DD-PBE0 on HSE06 geometries predicts that Hf on Al's site next to Sc on Al's site in wurtzite AlN [P63mc] (charge 0, spin 1/2, about C1 symmetry, nucleus: Al with 4 N at 1.88 to 1.89 Å, 5.4 Å from the atom with the most spin) has an aluminum-27 nuclear quadrupole coupling eQV_zz/h of 1.73 MHz and a Voronoi spin population of the atom of 0.005 electrons.
r2SCAN on HSE06 geometries gives Tc on Al's site in α-Al2O3 [R-3c] (charge -1, spin 1/2, about C3 symmetry, nucleus: Al with 6 O at 1.87 to 1.98 Å, 2.65 Å from the atom with the most spin) an aluminum-27 nuclear quadrupole coupling eQV_zz/h of 2.29 MHz and a Voronoi spin population of the atom of 0.006 electrons.